## SrHfO3(001) covered by Sr(111)
r2SCAN+rVV10 results
remark: this method failed a lab check: a work of adhesion's change between two substrates
ideal work of separation (W_sep): 0.91 J m⁻²
angle of contact: 0 °

## MgAl2Se4/GaS van der Waals heterostructure
r2SCAN+rVV10 with HSE06 band edges results
conduction-band offset (top layer minus the bottom layer): 0.262 eV